Simulation summary

crystal & symmetry & case & functional & result \\
\hline
tetragonal MgZrPt6 & P4/mmm & (112) slab & r2SCAN meta-GGA & work function 4.95 eV \\
orthorhombic AlNbCl8 & Cmcm & - & r²SCAN+rVV10 & formation energy -1.67 eV per atom \\